With r2SCAN+rVV10, we obtain for a (11-1) slab of CsAs₂Te₄ in P-1 a specific surface energy of 0.21 J/m2.

Calculations on a (011) slab of Ba₂CaSn₂N₂ in P2₁/m with r2SCAN yield a specific surface energy of 0.54 J/m2.

With r2SCAN, we obtain for the (112) surface of Nb6RhPd in P4/mmm a specific surface energy of 2.24 J/m2.

Calculations on a (110) slab of HfTiIr₆ in P4/mmm with r2SCAN yield a specific surface energy of 2.96 J/m2.

With r2SCAN+rVV10, we obtain for a (101) slab of ZnTiNb₂O₈ in P2 a specific surface energy of 1.52 J/m2.

With r2SCAN, we obtain for a (31-1) slab of Ho₂Re₂C₃ in C2/m a specific surface energy of 1.47 J/m2.

Calculations on a (100) slab of MgHg₂CdTe₄ in I-4 with r2SCAN yield a specific surface energy of 0.41 J/m2.

Calculations on the (013) surface of Co2Ge in Pnma with r2SCAN yield a specific surface energy of 1.40 J/m2.